* zinc-blende GaAs (space group F-43m), P on Ga's site, charge 0: r²SCAN (remark: such values missed their lab check; metastable, as the same atoms form a lower defect; one k-point can split like atoms by about 0.3 eV) initial-state As 3d core-level binding-energy shift relative to the perfect crystal, averaged over 3 atoms 2.3 Å from the defect center 0.48 eV, initial-state chemical shift of the arsenic 3d binding energy for one atom 2.9 Å from the centre of the defect, referenced to the perfect lattice -0.72 eV, initial-state As 3d core-level binding-energy shift relative to the perfect crystal, averaged over 3 atoms 4.2 Å from the defect center 0.02 eV